compound	case	method	remark	result
bare wurtzite ZnO(10-10)	reaction SiH2Cl2 → SiH2Cl* + Cl* (dissociative adsorption), 1.34 nm² cell	r²SCAN+rVV10	the path is probably at a poor site	final-state Si–O bond length (new bond) 1.64 Å; final-state Cl–Zn bond length (new bond) 2.29 Å
amorphous In-Ga-Zn oxide (In:Ga:Zn = 2:1:3)	O atom (bonded to 2 In and 1 Zn; 1.62 Å from the defect) at interstitial H (charge -1; as a hydroxyl; nearest metals Zn at 2.2 Å, In at 2.4 Å, In at 2.6 Å, Zn at 2.7 Å and Zn at 2.8 Å)	LAK on r²SCAN geometries	such values missed their lab check; a learned potential made the glass; it may ionize in a larger cell; metals trap two of the electrons, and in HSE06 such forms are almost never as stable as charge +1	¹⁷O quadrupole coupling C_Q (eQV_zz/h) 3.47 MHz
monoclinic HfO2	yttrium on the hafnium site neighboring nitrogen on the oxygen site, charge -1, spin 1/2, on the O site with 4 Hf at a mean 2.20 Å, about C1 symmetry, nucleus: Hf with 6 O at 2.06 to 2.24 Å and 1 N at 2.22 Å, 2.22 Å from the atom with the most spin	PBEsol on HSE06 geometries	this charge is never the stable one	N↑ − N↓ in the atom's Voronoi cell -0.006 electrons
low-cristobalite SiO2(101) with surface fluorine at an areal density of 4.9 nm⁻²	O atom (bonded to C and Al, and to Si of the surface) of intact adsorbed AlMe2(OiPr), coverage 0.61 per nm²	r²SCAN+rVV10	-	interatomic distance between bonded O and C atoms 1.49 Å; interatomic distance between bonded O and Al atoms 1.87 Å; length of the O-Si bond to the substrate 1.72 Å; Δz above the uppermost heavy atom of the adsorbate-free surface 0.4 Å
BaSnO3 perovskite	(111) film at 0% biaxial strain, space group Pm-3m, pseudocubic axes a ≤ b ≤ c	r²SCAN+rVV10	this method missed its lab check; r2SCAN+rVV10 missed a lab check of how strain shifts anatase's soft mode	soft-mode dielectric strength normalised to the sum over all polar phonons (E ∥ a) 0.33; proportion of the ionic dielectric response along b arising from the soft phonon 0.33
InGaZnO4	recoiling O atom, layered, Ga/Zn-ordered structure, axes b < a < c, bonded to 2 Ga and 2 Zn, 182-atom cell at 0 K, kicked along [-0.03 -1 -0.16], 44° from pointing at a bonded neighbour, on a line that passes 0.7 Å from the Ga atom 3.9 Å ahead, one trajectory after a recoil of 17.2 eV	r²SCAN molecular dynamics	may be off, as a trajectory didn't conserve energy well; may depend on the k-points and the cell's size	E_pot(t = 313.71 fs) − E_pot(perfect crystal) 10.30 eV; E_pot(t = 467.46 fs) − E_pot(perfect crystal) 9.49 eV
pristine m-WO3(001)	ordered monolayer of the carboxylic acid C8H8O2 (R-COOH → RCOO* + H*, R = benzyl, H* on a surface anion), 3.69 molecules per nm², 2 per cell	rev-vdW-DF2	this kind of calculation missed its lab check; such tilts were far too large; protons moved, so the layer isn't quite the equation's product	average cant angle of the tails, measured from the surface normal 34 °
transition state of the gas-phase ligand exchange Ir(acac)(cod) + TiCl4 → Ir(cod)Cl + Ti(acac)Cl3	singlet path, step 2 of 2; acac: acetylacetonate, cod: 1,5-cyclooctadiene	ωB97X-D3(BJ)	-	Ir–O distance (bond broken in the reaction) 2.17 Å; bond order (Mayer) of the Ir–O bond broken on going from reactants to products 0.26; Ti–Cl distance (bond broken in the reaction) 3.57 Å; bond order (Mayer) of the Ti–Cl bond broken on going from reactants to products 0.07; Ir-Cl bond distance (bond that forms during the reaction) 2.34 Å; Ir–Cl Mayer BO (bond made in the reaction) 0.72